Sr₂PN in Cm, no. 8; AM05 (remark: doubtful: it includes the strain energy of another functional's geometry); excess enthalpy over a mechanical mixture of C2/m SrN and C2/m SrP 99.21 meV per atom